{"formula": "Ba3CoCrO6", "sg": "R-3c, no. 167", "xc": "r2SCAN", "largest spin moment on one atom [μB]": 2.860}
{"formula": "GdLuO3", "sg": "P3m1", "xc": "HSE06", "largest spin moment on one atom [μB]": 6.844}
{"formula": "Ca5Fe2As6", "sg": "Pbam, no. 55", "xc": "PBE", "largest spin moment on one atom [μB]": 2.830}
{"formula": "Li6Mn2GeF18", "sg": "P321", "xc": "r2SCAN", "largest spin moment on one atom [μB]": 2.820}
{"formula": "RbAgCrF6", "sg": "Imma, no. 74", "xc": "PBE+U", "largest spin moment on one atom [μB]": 2.850}
{"formula": "EuAgBi", "sg": "P63/mmc, no. 194", "xc": "PBE", "largest spin moment on one atom [μB]": 7.037}
{"formula": "V3Mn3GeSi2", "sg": "Ima2, no. 46", "xc": "PBE", "largest spin moment on one atom [μB]": 1.790}
{"formula": "Li5Co2Fe5O12", "sg": "C2", "xc": "r2SCAN", "largest spin moment on one atom [μB]": 4.110}